compound, symmetry, case, functional, remark, result
asymmetric 61.9° grain boundary (1 -5 5)/(-7 -1 1) (Σ17) in CsCl-type IrAl, -, -, PBEsol + Landauer transport, the same calculation in r2SCAN missed its lab check on pure metals' clean boundaries; may not be converged, specific resistance 8.31 fΩ m²; mean electron reflection probability (incident from the (1 -5 5) grain) 72.8 %; mean electron reflection probability (incident from the (-7 -1 1) grain) 74.1 %; Landauer conductance per area 0.08836 ×10¹⁵ S/m²
gas-phase dissociation SiCl(OEt) → Si(OEt) + Cl, -, -, CCSD(T)//ωB97X-D3(BJ), not checked against measurements, bond dissociation energy at 0 K 4.62 eV
Ru (ruthenium metal), P6₃/mmc, Be substituting for Ru at the I2 intrinsic stacking fault on (0001), DFT-r2SCAN, -, Bader charge of Be (on the site nearest the fault plane) 1.30 e; distance from Be to its nearest atom (on the site nearest the fault plane) 2.656 Å; Bader charge of Be (far from the fault) 1.42 e; distance from Be to its nearest atom (far from the fault) 2.622 Å; relaxation volume (far from the fault) -2.9 Å³
gas-phase reaction TaF4(OEt) → TaF4(OH) + C2H4, -, -, ωB97M(2)//PBE0-D3(BJ), not checked against measurements, activation enthalpy at 298 K (one step) 213.1 kJ/mol
amorphous HfO2 between TiN(001) electrodes with 5.2 more O per nm², -, "Ti on Hf's site (2.6 Å into the amorphous HfO2 from the electrode's outer plane; nearest its centre are Ti at 0.0 Å, O at 1.8 Å and O at 2.0 Å) in a stack", PBEsol on r²SCAN geometries, "atoms' shifts narrowly missed their lab check; one small model of the interface; the stack has a lower, rebuilt form", initial-state Ti 2p binding-energy shift caused by the defect (one atom 3.4 Å from the defect's centre) 0.01 eV; initial-state Hf 4f binding-energy shift caused by the defect (one atom 3.4 Å from the defect's centre) 0.07 eV; initial-state Ti 2p binding-energy shift caused by the defect (one atom 3.5 Å from the defect's centre) -0.04 eV
interstitial carbon just below the silicon-terminated (111) surface of C54-phase TiSi₂, -, "axes a < b < c, 1.5 C atoms/nm², most stable site up to 2.15 Å deep", RPBE on rescaled rev-vdW-DF2 geometries, the same calculation in rev-vdW-DF2 missed its lab check on pure metals; the clean surface is partly reconstructed; a host atom moved far off its site, "absorption energy (C taken from gaseous CH4 minus 2 H2, negative if exothermic) 2.78 eV"
a-Si₃N₄ with 4.3 NH₂/nm² and 4.3 NH/nm², -, "full inhibitor layer of methanesulfonic acid (bound by MeSO3H + NH2* → CH3SO3* + NH3), supercell area 1.16 nm², surface density 3.4 molecules per nm²", ωB97M-V//r²SCAN+rVV10, r2SCAN+rVV10 missed its lab check on layers' densities and losses; one patch of a glass that a learned potential made; the slab has a lower form, mean reaction energy per molecule -1.02 eV; reaction energy of putting back the most weakly held molecule -0.93 eV
Mo(110)/MoO₂/Mo(110) heterostructure with bcc Mo and a melt-and-quench MoO₂ layer of about 10 Å, -, "3 small samples computed, value for the lowest in energy, bottom layer written first and top layer last, close-packed atomic rows parallel", DFT-r2SCAN, a learned potential made the glass; the film has reacted with the leads, mean Bader charge of the interlayer's O atoms -1.12 e; mean Bader charge of the interlayer's Mo atoms 1.71 e
4H-SiC(0001) with a monolayer of H (one on each outermost Si atom), -, "etch step (*C)3SiH + NF2(g) → (*C)3Si• + NHF2(g) (NF2• taking H), simulation cell of 0.98 nm²", RPBE//r²SCAN+rVV10, r2SCAN+rVV10 missed its lab check on barriers; on the hexagonally stacked one of this polytype's two terraces; semilocal DFT tends to lower or remove radicals' barriers, "activation barrier (from the adsorbed state) 0.76 eV; transition-state energy (relative to the separated reactants) 0.80 eV; reverse barrier (from the adsorbed products) 0.21 eV; overall barrier (largest rise from any state to a later one, desorption included) 0.80 eV"
wurtzite gallium(III) nitride, -, "native N interstitial (Nᵢ), charge -1, atom: Ga with 4 N at 1.82 to 1.96 Å, 2.8 Å from the defect", DFT-r2SCAN, -, Bader charge of Ga (ground state) 1.61 e; change in the Bader charge of Ga (from the perfect crystal) 0.00 e
Cu interstitial in a-Ni₆₀Nb₄₀, -, "optimized from starting points in the largest free-volume pockets, avg. over sites", PBEsol on r²SCAN geometries, the same calculation in r2SCAN missed its lab check; a learned potential made the glass; other atoms move most in some hops; single hops understate the barrier to diffusion, barrier of the easiest single hop 1.22 eV
glassy InGaZnO₄, -, "Zn atom (bonded to 4 O and 1 H; to 5 O without the defect; 1.75 Å from the defect) at an O vacancy holding one H (charge -1; as H on metal; the missing O was bonded to 1 In, 1 Ga and 1 Zn; nearest metals In at 1.5 Å, Ga at 1.6 Å, Ga at 2.6 Å, Ga at 3.5 Å and Ga at 3.6 Å)", DFT-r2SCAN, "such values missed their lab check; a learned potential made the glass; the structure isn't a minimum in HSE06; metals trap two of the electrons, and in HSE06 such forms are almost never as stable as charge +1", quadrupole coupling C_Q of ⁶⁷Zn 7.3 MHz; field-gradient asymmetry η 0.58
"a single Zn adatom on Si(111), with one CH3 on each top Si atom", -, -, r²SCAN+rVV10, this method missed its lab check on barriers, hopping diffusion barrier in the easiest direction 0.006 eV
OH-terminated amorphous HfO₂ (6.7 OH nm⁻²), -, "reaction OH* + BuPO3H2 → O2P(OH)Bu* + H2O (BuPO3H2 = butylphosphonic acid), supercell area 1.19 nm², p_gas = 10 Pa", transition-state theory on rev-vdW-DF2//r²SCAN+rVV10, not checked against measurements; one patch of a glass that a learned potential made; with estimated vibrations, Arrhenius activation energy of desorption of the gaseous product (250 °C) 0.44 eV; log10 of the rate constant of desorption of the gaseous product in s⁻¹ (250 °C) 12.7
YAG (yttrium aluminum garnet), -, "Ge-for-Al substitution (GeAl), 24d site, 4-fold O coordination, mean distance 1.77 Å", DFT-HSE06, the host's gap may be too narrow; this method missed its lab check, transition level above valence band (+1/-1) 5.38 eV; transition level below conduction band (+1/-1) 0.91 eV
clean anatase TiO₂(101) surface, -, "ordered monolayer of the sulfonic acid C12H26O3S (R-SO3H → RSO3* + H*, R = dodecyl, H* on a surface anion), molecules packed at 2.58 per nm², 1 to a cell", r²SCAN+rVV10 on rev-vdW-DF2 geometries, not checked against measurements, "reaction energy per molecule (from the uncoated surface and the gas, negative if favourable) -3.04 eV"